Calculated properties

[LDA] hexagonal delafossite ScCuO2, at 5 GPa: theoretical E_g = 2.4 eV [lab value: ScCuO2 (phase not stated) at ambient pressure: optical gap = 3.3 eV]
[HSE12s] Y2VCu3 (R-3m, #166), keeping the Y2VIr3 lattice: theoretical E_g = 0.0 eV
[HSE06+D3(BJ)] Ta2NbS6 (Cm): theoretical E_g = 0.0 eV
[CAM-B3LYP] PbB2S4 (I422): theoretical E_g = 6.0 eV